An ordered monolayer of the carboxylic acid C12H24O2 (R-COOH → RCOO* + ½ H2, R = undecyl) on unmodified iridium (111) (1-molecule cell, 3.93 molecules/nm²) was studied in optB88-vdW on rev-vdW-DF2 geometries (remark: not checked against measurements; noisy by about 0.05 eV), where its work function Φ of the uncoated substrate equals 5.77 eV.

Within a mean-field microkinetic model on rev-vdW-DF2 (worse than guessing on published processes), thermal ALD of CoSi on Co/Si-terminated CoSi(100) from Co(iPr-amd)2, then SiHCl3, then H2 (doses: 10 Pa for 2 s then 100 Pa for 10 s then 100 Pa for 10 s, with 5 s purges, iPr-amd: N,N'-diisopropylacetamidinate) (remark: this model missed its lab check; growth from the precursor alone may be false; the precursor already loosens a ligand as it lands; the model has no sink for the precursor's carbon, so any that stays limits growth; no sign that the precursor is stable; some by-products' volatility is assumed; rests on which adsorbates are assumed to crowd each other; the precursor may go on decomposing, so the real window may end far lower; the film may be impure; near this end, growth that counts as self-limited may still rise with the dose) is found to have an upper temperature limit of the ALD window (scanned from 50 to 400 °C) of 375 °C.

Within LC-ωPBE-D3(BJ)/SMD//B3LYP-D4, the aqueous reaction H3PO4 + Al(OH)2(NHAlF2(H2O))(H2O) → P(O)(OH)2(OAlF2(H2O)) + Al(OH)2(NH2)(H2O) (undissociated solutes at 1 mol L⁻¹ in pure water, no explicit solvent molecules) (remark: checked against only a few measurements) is found to have a Gibbs free energy of reaction at 25 °C of -60.8 kJ/mol.

An ordered monolayer of the carboxylic acid C5H10O2 (R-COOH → RCOO* + ½ H2, R = butyl) on unmodified tantalum (110) (2-molecule cell, 3.72 molecules/nm²) was studied in r2SCAN+rVV10 on rev-vdW-DF2 geometries (remark: not checked against measurements; a carboxylate has bent over, and binds through its carbon too), where its grafting energy per molecule from the vapour onto the ungrafted surface (favourable when negative) equals -4.11 eV.

Within rev-vdW-DF2, H2 on the Al/Sc-terminated (111) surface of Al3Sc at an initial CH3 coverage of 8.6 nm⁻² (A = 1.16 nm²) is found to have a net Bader charge of the adsorbate of -0.01 e, a ΔΦ (after minus before adsorption) of -0.01 eV and a highest adsorbate normal-mode frequency (harmonic approximation) of 4268 cm^-1.

Within HSE06-D3(BJ) on r2SCAN+rVV10 geometries, a bilayer of GaSe-type GaInS2 (S-Ga-In-S from the bottom) in AbbA BaaB stacking (stacking notation starts at the bottom, capitals mark anions) (remark: not checked against measurements) is found to have a ΔV (top vacuum − bottom vacuum) of -835.6 mV.

An O atom (bonded to 4 Zn; 3.04 Å from the defect) at an O vacancy holding one H (charge +1; as H on metal; the missing O was bonded to 4 Zn; nearest metals Zn at 1.9 Å, Zn at 2.0 Å, Zn at 2.2 Å, Zn at 2.3 Å and Zn at 2.7 Å) in amorphous oxide of In and Zn in the atomic ratio 1:5 was studied in HSE06 on r2SCAN geometries (remark: such values missed their lab check; a learned potential made the glass), where its ¹⁷O C_Q equals -3.72 MHz.

Within rev-vdW-DF2, an adlayer of cod on Al/Cu-terminated θ-CuAl2(101) (1.41 nm² cell, cod: 1,5-cyclooctadiene) is found to have an electron work function at a surface coverage of 0.7 nm⁻² of 4.29 eV, an average QTAIM (Bader) charge per adsorbate at 0.7 nm⁻² of -0.65 e, an electron work function at a surface coverage of 1.4 nm⁻² of 4.31 eV, an average QTAIM (Bader) charge per adsorbate at 1.4 nm⁻² of -0.99 e, an electron work function at a surface coverage of 2.1 nm⁻² of 4.19 eV and an average QTAIM (Bader) charge per adsorbate at 2.1 nm⁻² of -0.74 e.

One NH3 molecule in amorphous SiO_x network with stoichiometry x = 1.5 (represented by Si44O66) (guest stationary in the most stable position of one cell, its centre 2.34 Å from the nearest atom of the empty glass, nearest guest–host pair N–Si at 2.04 Å) was studied in r2SCAN+rVV10 (remark: the glass is a bond-switching model), where its total Bader charge of the molecule equals 0.04 e, its r_max (longest bond in the molecule) equals 1.025 Å, its maximum host-atom displacement equals 0.25 Å and its strain energy E_strain of the host glass equals 0.69 eV.

An H atom (of a hydroxyl; nearest O at 1.017 and 3.07 Å; its O has Zn at 1.97 Å (which has 4 O), Zn at 2.00 Å (4 O), Zn at 2.05 Å (4 O); H at 1.30 Å) at two interstitial H from a split H2 (charge 0; as one H on metal and a hydroxyl; the metals nearest to either H are Zn at 1.6 Å, Zn at 2.3 Å, Zn at 2.4 Å, Zn at 2.4 Å and Zn at 2.6 Å) in amorphous oxide of In and Zn in the atomic ratio 1:3 was studied in HSE06 on r2SCAN geometries (remark: such values missed their lab check, which had only other elements; a learned potential made the glass), where its NQCC C_Q for ²H equals 0.172 MHz and its EFG asymmetry parameter η equals 0.01.

Hf on Al's site next to N on O's site in alpha-Al2O3 (R-3c) (charge +1, spin 1/2, about C1 symmetry, nucleus: Al with 5 O at 1.81 to 2.04 Å and 1 N at 1.93 Å, 1.93 Å from the atom with the most spin) was studied in DD-PBE0 on HSE06 geometries (remark: the sign means little, as η is near 1), where its aluminum-27 nuclear quadrupole coupling eQV_zz/h equals 4.32 MHz.

Within DFT (r2SCAN), Al on Ti's site next to N on O's site in anatase TiO2 (I41/amd) (charge +1, C1 but nearly Cs symmetry, local vibrational mode: the only one, mainly a stretch of O-N) (remark: its lab check passed, but had no case like this) is found to have a harmonic ¹⁴N → ¹⁵N isotope shift for the defect N atom of -19.4 cm^-1 and a Δω_harm (¹⁶O → ¹⁸O at an O site 1.34 Å from the defect N) of -30.9 cm^-1.

Within DFT (r2SCAN), N at an interstitial site (N_i) in m-ZrO2 (overall spin moment 1 μB when the defect charge is -2, 0 μB when it is -3) (remark: one charge is never the lowest (negative U); this method missed its lab check) is found to have a (-2/-3) charge transition level above the VBM of 2.20 eV and a (-2/-3) charge transition level below the CBM of 1.96 eV.

Within r2SCAN ΔSCF on r2SCAN+rVV10 geometries, an N atom (in a molecule with no bond to the surface; bonded to 2 C; accepting an H bond from O) of intact adsorbed imidazole on α-cristobalite SiO2(101) with 2.4 OSiMe3 and 2.4 OH per nm² (coverage 0.61 per nm²) (remark: its lab check passed, but had no case like this; one of several forms of this termination) is found to have a N 1s core-level binding energy (CLBE, from the surface's pre-adsorption vacuum level, aligned to one measured peak) of 403.92 eV.

Within r2SCAN ΔSCF on r2SCAN+rVV10 geometries, an O atom (bonded to Ru, and to Hf of the surface) of intact adsorbed RuO4 on aminated monoclinic HfO2(001) slab with 3.8 NH2 and 3.8 OH per nm², both in bridge sites (areal coverage of 0.95 per square nanometer) (remark: not checked against measurements; the surface is metastable, as it has a lower form; less sure, as electrons probably drifted into a level that the hole pulls down) is found to have an O 1s XPS chemical shift referenced to the O atom bonded to Ru in the free RuO4 molecule of -2.60 eV and a final-state relaxation contribution to the O 1s chemical shift from oxygen bonded to ruthenium in the free RuO4 molecule of -2.24 eV.

A vacancy on the Ga sublattice at the P core of the Lomer edge dislocation in cubic GaP (#216) (Burgers vector 1/2⟨110⟩, line along ⟨110⟩, glide plane (001), core structure: 5/7 ring, one defect per 15.4 Å of line) was studied in DFT (r2SCAN) (remark: the crystal between the cell's cores is strongly sheared), where its lowest-energy site to core center distance (q = -1) equals 2.8 Å and its excess Voronoi volume of its most stable site in the clean dislocation core, for charge state -1 equals -6.3 %.

Within DFT (r2SCAN), the recoil ejection of InF from the surface of initially bare amorphous InGaZnO4, then modified (added HF: 7.7 per nm²) (kick along the outward normal to the group InF as a whole, which has 3 In-O and 2 In-F bonds to the surface and whose In lies 1.80 Å below the highest atom, 1.16 nm² cell at 0 K) (remark: a learned potential made the glass) is found to have a pre-recoil average Bader net charge of the oxygen atoms bonded to it of -1.27 e.

An O atom (of a hydroxyl; neighbours Ga at 1.88 Å (which has 4 O), Zn at 2.00 Å (5 O); H at 0.966 Å; 0.97 Å from the defect) at interstitial H (charge +1; as a hydroxyl; nearest metals Ga at 2.4 Å, Zn at 2.4 Å, Ga at 3.0 Å, Zn at 3.1 Å and Zn at 3.5 Å) in amorphous oxide of Ga and Zn in the atomic ratio 1:1 (broadening of 1 eV, energy axis shifted so the ZnO peak matches experiment) was studied in r2SCAN with half a core hole (remark: such values missed their lab check; a learned potential made the glass), where its O K-edge absorption threshold (taken at a cross-section of 0.25 Mb) equals 534.25 eV, its E_centroid (O K-edge XAS, 528–548 eV) equals 540.13 eV, its location of the 1st of 2 maxima in the O K-edge absorption cross-section equals 537.3 eV and its hν at the 2nd of 2 O K-edge absorption maxima equals 542.3 eV.

Within r2SCAN+rVV10, a substrate-free Hf0.5Zr0.5O2 film 6 cation layers thick, cut parallel to the (101) plane of the tetragonal P42/nmc crystal (orientation indexed in a 3.6 × 3.6 × 5.2 Å cell, Hf/Zr plane-by-plane ordering, bare, Y_Hf (2) with V_O (1) per 45 Å² cell, dopants in the middle of the film) (remark: not checked against measurements; the doped film is only metastable) is found to have an average bond-vector change from doping in the 1-from-surface cation layer, both-face mean of 0.20 Å, an average bond-vector change from doping in the 2-from-surface cation layer, both-face mean of 0.28 Å and an average bond-vector change from doping in the 3-from-surface cation layer, both-face mean of 0.23 Å.

Within ωB97M-V//ωB97X-D3(BJ), the protolysis of cyclopentadienyl(nitrosyl)nickel by HI in the gas phase, giving NiI(NO) and cyclopentadiene (remark: spin-contaminated) is found to have a quantum tunnelling correction factor at 100 °C from the Eckart model for the highest transition state of 1.3, a quantum tunnelling correction factor at 200 °C from the Eckart model for the highest transition state of 1.2, a quantum tunnelling correction factor at 300 °C from the Eckart model for the highest transition state of 1.1 and a quantum tunnelling correction factor at 400 °C from the Eckart model for the highest transition state of 1.1.

Within DFT-PBEsol, a lone Sn adatom at a square-microfaceted A step on Hf(0001) (remark: the same calculation in r2SCAN+rVV10 missed its lab check on barriers) is found to have an activation energy for adatom hopping on the upper terrace of 0.152 eV, an E_a for hopping along the step foot of 0.327 eV, a descent saddle-point energy for the hop mechanism, relative to the upper-edge adsorption site of 1.023 eV, a saddle-point energy for hopping down the step relative to the terrace-diffusion saddle point of 0.943 eV, a step-edge exchange barrier for downward transport, referenced to the adatom at the upper edge of 0.247 eV and a saddle-point energy for step descent by exchange relative to the terrace-diffusion saddle point of 0.167 eV.

gaseous benzotriazole was studied in G0W0@ωB97X-D3(BJ)//ωB97X-D3(BJ) (remark: not checked against measurements), where its vertical ionization energy from occupied level 14 (counted from the HOMO, degenerate levels as one) equals 20.2 eV, its vertical ionization energy from occupied level 15 (counted from the HOMO, degenerate levels as one) equals 20.9 eV, its vertical ionization energy from occupied level 16 (counted from the HOMO, degenerate levels as one) equals 21.0 eV, its vertical ionization energy from occupied level 17 (counted from the HOMO, degenerate levels as one) equals 24.2 eV, its vertical ionization energy from occupied level 18 (counted from the HOMO, degenerate levels as one) equals 26.9 eV and its vertical ionization energy from occupied level 19 (counted from the HOMO, degenerate levels as one) equals 28.1 eV.

The (411) surface of W (Im-3m) (unreconstructed, vicinal to (211)) was studied in r2SCAN+rVV10 on rescaled PBEsol geometries (remark: not checked against measurements), where its vacuum work function equals 4.2 eV. Measurements on it find a work function of 4.4 eV ((411) face, annealed tip).

(Zn, La) co-substituted perovskite SrHfO3 (1 Zn on Hf sites and 2 La on Sr sites per 8 formula units) (lowest-energy config. found, stress = 0, SG P1, pseudocubic a ≤ b ≤ c) was studied in r2SCAN+rVV10 (remark: not checked against measurements), where its unit-cell edge length a equals 4.062 Å, its lattice parameter b equals 4.067 Å, its unit cell parameter c equals 4.069 Å, its V_f.u. equals 67.22 Å³, its average cation–anion–cation bond angle between linked octahedra equals 155.1 ° and its maximum deviation of the cell angles from 90° equals 0.5 °.